According to HSE06, with r2SCAN's spin-orbit correction, Pt1 Ra1 S2 (Cmcm, #63) has a theoretical band gap in the photodiode of 1.21 eV.